Relaxed structures from a DFT study of the gas-phase silylation NbBr5 + SiH2Cl2 → Nb(SiHCl2)Br4 + HBr

They can include metastable forms and fragments. Learned potentials proposed many of the starting structures.

A free molecule (4 Br, 2 Cl, 1 H, 1 Nb and 1 Si atoms, singlet), relaxed in ωB97X-D3(BJ):
9
pbc="F F F"
Nb 0.724 0.676 0.553
Br -0.021 1.87 2.514
Br 1.086 -1.515 1.599
Br 3.034 1.059 0.09
Br -0.114 2.159 -1.174
Cl -2.053 -0.232 0.602
Si -0.688 -0.956 -0.802
H -0.599 -2.419 -0.682
Cl -1.369 -0.642 -2.699
